Calculated properties

[r²SCAN] tetragonal calcium platinum silicide (CaPtSi3) (space group I4mm): bulk resistivity × MFP, c direction = 18.99 10⁻¹⁶ Ω m²
[LDA] rhombohedral calcium iridium boride (Ca2IrB) (space group R3m): bulk resistivity × MFP, c direction = 33.80 10⁻¹⁶ Ω m²
[r²SCAN] tetragonal SrMgZnIn2 intermetallic (space group I-4m2): bulk resistivity × MFP, c direction = 13.19 10⁻¹⁶ Ω m²
[r²SCAN] C15 ZrCo2 (space group Fd-3m), -0.8% uniaxial deformation along [001]: bulk resistivity × MFP, c direction = 8.467 10⁻¹⁶ Ω m², E(ε) − E(0) = 0.566 meV atom⁻¹, longitudinal stress in uniaxial tension (+) or compression (−) = -1.722 GPa
[GGA-PBEsol] rhombohedral hafnium molybdenum tungsten carbide (HfMoWC2) (space group R3m), in the HfTiWC2 lattice: bulk resistivity × MFP, c direction = 7.723 10⁻¹⁶ Ω m²
[r²SCAN] tetragonal Ru4GeSi (space group P4/mmm), in the Pt4GeSi lattice: bulk resistivity × MFP, c direction = 7.726 10⁻¹⁶ Ω m²
[r²SCAN] trigonal MgIr2ZnGa2 intermetallic (space group P-3m1): bulk resistivity × MFP, c direction = 17.74 10⁻¹⁶ Ω m²
[r²SCAN] Ru2Ga3 (space group I4/mmm), on the lattice of Ru2Al3: bulk resistivity × MFP, c direction = 19.95 10⁻¹⁶ Ω m²
[r²SCAN] tetragonal TiMoAu intermetallic (space group P4/nmm): bulk resistivity × MFP, c direction = 16.65 10⁻¹⁶ Ω m²
[r²SCAN] Pd2CuAl3 (space group P4/mmm): bulk resistivity × MFP, c direction = 13.64 10⁻¹⁶ Ω m²
[GGA-PBEsol] LaZn2Al2 (space group I4/mmm): bulk resistivity × MFP, c direction = 22.61 10⁻¹⁶ Ω m²
[r²SCAN] AlB2-type VB2 (space group P6/mmm): bulk resistivity × MFP, c direction = 6.174 10⁻¹⁶ Ω m²